{"formula": "CuTaO3", "sg": "Cmcm", "xc": "PW91", "remark": "doubtful: it relaxed to a cell whose proportions differ from the given one's by over 8%", "average electron effective mass [m0]": 1.13}
{"formula": "monoclinic tin zinc oxide (SnZn3O4)", "sg": "Cm", "xc": "PBEsol", "average electron effective mass [m0]": 0.61}